First-principles data

According to DFT-PBEsol, In3AlP2Sb2 (Amm2) has a volume of 28.4 Å³/atom.

At the PBEsol+DMFT level, TiIr2Al (Fm-3m) shows a largest lasting moment of a d shell in the paramagnet of 0.155 μB, a largest instantaneous moment of a d shell of 1.522 μB and a mass enhancement of the quasiparticles of 1.051.

At the RPA@PBEsol level, MnCoAl (I4mm, no. 107) (remark: doubtful: it includes the strain energy of another functional's geometry) shows a formation energy of -0.17 eV/atom.

According to MACE-MPA-0 (machine-learned potential), Ba2In6Cd (P-3m1, no. 164) has a shear modulus (Hill average) of 15.19 GPa, a Young's modulus (Hill average) of 39.06 GPa, an elastic constant C11 of 47.33 GPa, an elastic constant C12 of 19.57 GPa, an elastic constant C13 of 21.65 GPa and an elastic constant C33 of 54.26 GPa.